Simulation summary

Compound & Symmetry & Functional & Remark & Energy of mixing ΔE$_{mix}$ (reference states: Ba$_{2}$HfSe$_{4}$ and Sr$_{2}$HfSe$_{4}$, both in space group P21/m) [meV atom⁻¹] \\
\hline
Ba$_{3}$SrHf$_{2}$Se$_{8}$ & Pm & hybrid DFT (HSE06) & doubtful: the cell and its end members may not have kept one structure & -0.392 \\